First-principles data

formula & case & theory & remark & result \\
\hline
m-hafnium(IV) oxide & lutetium atom occupying a hafnium lattice site next to a copper interstitial, charge -1, spin 1/2, about C1 symmetry, nucleus: O with 4 Hf at 2.08 to 2.30 Å and 1 Cu at 2.22 Å, 2.22 Å from the atom with the most spin & hybrid DFT (HSE06) & this charge is never the stable one & isotropic ¹⁷O hyperfine coupling a -50.2 MHz; axial ¹⁷O hyperfine coupling b (A∥ = a + 2b) -10.0 MHz; quadrupole coupling eQVzz/h of ¹⁷O 1.21 MHz; field-gradient asymmetry η 0.15; net spin on the atom (in its Voronoi cell) 0.073 electrons; net s spin on the atom (in its PAW sphere) 0.006 electrons \\
SiH$_4$* on Mo(110) with C5H5 preadsorbed at 2.3 nm⁻² & cell cross-section 1.75 nm^2 & rev-vdW-DF2 & an adsorbed state may be short-lived; it may split as it lands & net Bader charge on the adsorbate -0.74 e; work function change on adsorption 0.18 eV; highest harmonic wavenumber of the adsorbate 2094 cm-1 \\